Simulation summary

At the r2SCAN level, VTaCSi [R3m] shows a ρ_calc of 8.806 g/cm^3, a mean nearest-neighbour (NN) spacing of 2.220 Å, an a-axis lattice constant of 3.020 Å, a cell parameter along the c axis of 19.48 Å and a ⟨d⟩ from the V site to its 3 NNs of 2.017 Å.

At the PBEsol level, C5Si3 [P3m1] shows a ρ_calc of 3.287 g/cm^3, a mean nearest-neighbour (NN) spacing of 1.707 Å, an a-axis lattice constant of 2.676 Å, a cell parameter along the c axis of 11.75 Å and a ⟨d⟩ from the C site to its 4 NNs of 1.684 Å.